Calculated properties

Mg₂Hg₂Pb₃GeAs₈ in C2, no. 5 / LDA (remark: doubtful: it includes the strain energy of another functional's geometry) / mixing energy relative to MgHgPb₂As₄ and MgHgGe₂As₄ in the I4̄ structure: 6.841 meV/atom
Ba₂La₂CoTe₂O₁₂ in R3̄, no. 148 / MACE-MPA-0 (machine-learned potential) / polycrystalline shear modulus in the Voigt-Reuss-Hill approximation: 37.70 GPa / E_VRH: 98.49 GPa / elastic constant C11: 176.8 GPa / elastic constant C12: 79.31 GPa / elastic constant C13: 41.20 GPa / elastic constant C33: 115.9 GPa